| Compound | Space group | Case | Method | Average volume per atom [Å^3/atom] |
|---|---|---|---|---|
| ZnAu₂Sn | Fm-3m, No. 225 | - | WC | 18.6 |
| Cd₄S₂SeTe | Amm2, No. 38 | - | PET-OMat-S+D3(BJ) (machine-learned potential) | 28.3 |
| BaPt₂Cu₄ | I4/mmm, No. 139 | - | HSE | 16.6 |
| Cd5Se3Te2 | Imm2 | +0.8% biaxial strain in the (010) plane | HSE | 31.7 |